Task: estimate the transition-state theory on HSE06-D3(BJ)//r2SCAN+rVV10 result for the etch step (*O)3SiF + HF(g) + NH3(g) → (*O)2SiF2 + *OH + NH3(g) (HF breaking the Si-O back bond, with NH3 as the proton's relay) on a-SiO2 with a surface fluorine concentration of 4.1 at./nm² (attack on the 1.64 Å bond of the Si with pre-reaction bonds to F (1.56 Å) and O (1.61, 1.62, 1.64 Å), in a cell of 1.45 nm²) (remark: r2SCAN+rVV10 missed its lab check on barriers; one patch of a glass that a learned potential made; one site of one small amorphous model; the surface is metastable, as it has a lower form).
Answer: base-10 logarithm of the first-order rate constant in s⁻¹ for reaction of the adsorbed reactant at 25 °C 6.4, base-10 logarithm of the first-order rate constant in s⁻¹ for reaction of the adsorbed reactant at 250 °C 9.3 and base-10 logarithm of the first-order rate constant in s⁻¹ for reaction of the adsorbed reactant at 600 °C 10.8

Task: estimate the transition-state theory on rev-vdW-DF2//r2SCAN+rVV10 result for the reaction CH2* → CH* + H* (decomposition of an adsorbed fragment; the group's H moves to a surface Si atom that is two bonds from its site) bridging the two atoms of one dimer (Si and Si) on otherwise clean Si0.5Ge0.5(001)-(2×1) coherently strained to Si (−2.0% strain) (A = 2.36 nm² per surface cell) (remark: r2SCAN+rVV10 missed its lab check on barriers; one random arrangement of the alloy).
Answer: log10(k/s⁻¹) at 400 °C -0.4, log10(k/s⁻¹) at 600 °C 2.7, log10(k/s⁻¹) at 800 °C 4.7 and log10(k/s⁻¹) at 1000 °C 6.1